1. TaSbSe4 [C2/m, No. 12]: r²SCAN+rVV10 wavelength (dip in reflectance) 480 nm, reflectance (dip in reflectance) 31 %
2. ordered Hf0.5Ti0.5Ta7 [Cmmm, No. 65]: r²SCAN interband ε2 (0.5 eV) 105, interband ε2 (0.75 eV) 33, interband ε2 (1 eV) 17, interband ε2 (1.25 eV) 12, interband ε2 (1.5 eV) 8.8, interband ε2 (2 eV) 6.1
3. CdAl2Te3Se [P1, No. 1]: r²SCAN+rVV10 field gradient Vzz (Cd) -2.00 ×10²¹ V/m², field gradient's asymmetry (Cd) 0.87, field gradient Vzz (Se) -14.3 ×10²¹ V/m², field gradient's asymmetry (Se) 0.47
4. C6H4CdN6O8Pb2 [C2/c, No. 15]: r²SCAN+rVV10 mean electron effective mass 2.70 electron masses
5. C2H10Cl2N2 [P21/c, No. 14]: r²SCAN+rVV10 formation energy -0.49 eV per atom
6. Hf4Mn3Ru [P4/mmm]: r²SCAN plasma frequency 3.39 eV, rms Fermi velocity 3.45 ×10⁵ m/s, resistivity times mean free path 17.2 ×10⁻¹⁶ Ω m², lowest plasma frequency 2.56 eV, highest plasma frequency 3.73 eV, resistivity times mean free path along best axis 13.6 ×10⁻¹⁶ Ω m²
7. BiHfTe [R-3m]: r²SCAN+rVV10 mean Bader basin volume (Bi) 36.6 Å³, mean Bader basin volume (Hf) 16.3 Å³, mean Bader basin volume (Te) 36.2 Å³
8. In2Ti3S8 [C2/m, No. 12]: r²SCAN net magnetic moment 0.00 μB per atom
9. Tl2MnCr2Te6 [C2/m, No. 12]: r²SCAN+rVV10 field gradient Vzz (Tl) -10.3 ×10²¹ V/m², field gradient's asymmetry (Tl) 0.27, field gradient Vzz (Mn) -0.83 ×10²¹ V/m², field gradient's asymmetry (Mn) 0.57, quadrupole coupling size (Mn) 6.63 MHz, highest NQR line (Mn) 1.88 MHz
10. Bi2ZnF8 [C2/m]: r²SCAN shifted to the HSE06 gap + SOC refractive index at long wavelengths 1.66, electronic permittivity 2.77, refractive index at 589 nm 1.70, birefringence at long wavelengths 0.027, birefringence at 589 nm 0.026, Abbe number 30
11. ScRuRhGa [Pmmm, No. 47]: r²SCAN field gradient Vzz (Sc) -1.06 ×10²¹ V/m², field gradient's asymmetry (Sc) 0.24, quadrupole coupling size (Sc) 5.64 MHz, highest NQR line (Sc) 1.20 MHz, field gradient Vzz (Ru) 3.27 ×10²¹ V/m², field gradient's asymmetry (Ru) 0.73
12. BaIn2O4 [P21/c]: r²SCAN mean electron effective mass 0.29 electron masses
13. TlSbCl6 [C2/c, No. 15]: r²SCAN+rVV10 electrons per atom (filled shells, Tl 6s) 2.0, band centre from the valence band top (filled shells, Tl 6s) -2.42 eV, electrons per atom (filled shells, Tl 6p) 0.7, electrons per atom (filled shells, Sb 5s) 1.3, band centre from the valence band top (filled shells, Sb 5s) -10.04 eV, electrons per atom (filled shells, Sb 5p) 2.2
14. AlAsS4 [P-42c, No. 112]: r²SCAN+rVV10 shifted to the HSE06 gap refractive index at 589 nm (across c) 2.36, refractive index at 589 nm (along c) 2.31
15. Ta7Ir6 [R-3m, No. 166]: r²SCAN unscreened plasma energy of free electrons 2.80 eV, least unscreened plasma energy over polarisations 2.40 eV, lowest plasmon 16.21 eV, sunlight absorbed by an opaque piece 40 %, daylight through a 10 nm film 17 %, width of hyperbolic range 0.00 eV
16. Zr2RuSi2 [P4/mbm, No. 127]: r²SCAN nearest neighbours (Si–Si) 2.43 Å, nearest neighbours (Ru–Si) 2.46 Å, nearest neighbours (Zr–Si) 2.69 Å